First-principles data

Task: estimate the scalar-relativistic LDA result for the isolated neutral S–Kr diatomic system (lowest state found, head-on (180° c.m. scattering), c.m. energies) (remark: not checked against measurements).
Answer: distance of closest approach (at 1 eV) 1.954 Å, distance of closest approach (at 3 eV) 1.773 Å, distance of closest approach (at 10 eV) 1.543 Å, distance of closest approach (at 30 eV) 1.309 Å, distance of closest approach (at 100 eV) 1.032 Å and distance of closest approach (at 300 eV) 0.761 Å

Task: estimate the HSE06+D3(BJ)//r²SCAN+rVV10 result for a cluster of 2 Ru atoms on a MoS$_2$ monolayer (lowest-energy geometry found, no chemical reaction with the support) (remark: the same calculation in r2SCAN+rVV10 missed its lab check; a much lower form may have been missed; rests on an intact structure that is metastable against reacting with the surface).
Answer: binding energy per atom against isolated adatoms (positive if bound) 0.27 eV, energy to detach one atom as an isolated adatom 0.53 eV and binding energy per atom against free atoms (positive if bound) 2.97 eV